## Cu₄SnGeS₆ (space group Cm, no. 8), under biaxial strain of +3% in the (100) plane
HSE results
computed smallest direct gap: 0.663 eV
energy relative to the unstrained cell: 14.68 meV/atom
mean in-plane stress, positive in tension: 3.825 GPa

## intermetallic PtNi₂Pb (space group I-4m2, no. 119)
MACE-MPA-0 (machine-learned potential) results
bulk modulus: 143 GPa